DFT results

spinel ZnGa2O4 (Fd-3m)
functional: PBEsol
directional harmonic mean hole mass ⟨1/m_h*⟩⁻¹: 1.621 m0